{"compound": "rhombohedral BiSbSe2Te", "space_group": "R3m, #160", "system": "two-dimensional (2D) nanosheet, 1L", "method": "HSE06@PBE", "E_vac − E_CBM [eV]": 4.4}
{"compound": "rock-salt barium oxide(110) slab", "space_group": "Fm-3m, #225", "system": "film thickness 11.9 Å", "method": "DFT-PBE", "ionization energy [eV]": 2.7, "measured": "BaO (Fm-3m): ionisation energy 5 eV (photoemission threshold)"}
{"compound": "monoclinic BaNCSCl(010) slab", "space_group": "P21/m, #11", "system": "film thickness 7.0 Å", "method": "DFT-r2SCAN", "ionization energy [eV]": 5.6}
{"compound": "cotunnite-type thorium disulfide(001) slab", "system": "film thickness 12.8 Å", "method": "DFT-PBEsol", "calculated electronic band gap [eV]": 1.5}
{"compound": "monoclinic NiAl5(001) slab", "space_group": "P2/m, #10", "system": "film thickness 13.1 Å", "method": "DFT-PBEsol", "remark": "doubtful: the cells may differ in a second way, such as a distortion that only some of them made, so their differences needn't come from the stated change", "surface formation energy [J/m2]": 0.9}
{"compound": "CsSrBr3", "space_group": "Pnma", "system": "(001) surface, 16.2 Å film", "method": "WC", "remark": "doubtful: it includes the strain energy of another functional's geometry", "surface formation energy [J/m2]": 0.3}
{"compound": "RuIr", "system": "slab model of the (0001) surface, ~9 Å thick ({0001} of the parent hexagonal lattice), outermost Ir replaced by Rh", "method": "DFT (LDA)", "average DOS within approximately ±0.2 eV of the Fermi level [states/eV per atom]": 1.208}
{"compound": "rhombohedral Bi3Se4", "space_group": "R-3m, #166", "system": "substitutional Pb on the Bi site (PbBi) (site 1 of 2), 1/12 substitution", "method": "r2SCAN+rVV10", "remark": "doubtful: it includes the strain energy of another functional's geometry", "energy of substitution [eV]": -1.1}
{"compound": "Sn3Ge6Se4S2Te3", "space_group": "Cm", "method": "DFT-PBE", "theoretical density [g cm⁻³]": 5.442, "average distance from each atom to its closest neighbor [Å]": 2.723, "a-axis lattice constant [Å]": 7.141, "b-axis lattice constant [Å]": 12.35, "c-axis lattice parameter [Å]": 10.76, "β (conventional cell) [deg]": 90.05}
{"compound": "monoclinic PdSeS(001) slab", "space_group": "P21/c, #14", "system": "film thickness 11.4 Å", "method": "RPBE", "remark": "doubtful: it includes the strain energy of another functional's geometry", "surface formation energy [J/m2]": 0.4}
{"compound": "orthorhombic HfGe2 (hafnium digermanide)", "space_group": "Cmcm, #63", "system": "(001) slab, film thickness 9.4 Å", "method": "DFT-PBE", "remark": "doubtful: it includes the strain energy of another functional's geometry", "surface formation energy [J/m2]": 1.1}
{"compound": "tetragonal AgAu", "space_group": "P4/mmm, #123", "method": "PET-OMAD-S (machine-learned potential)", "bulk modulus [GPa]": 135}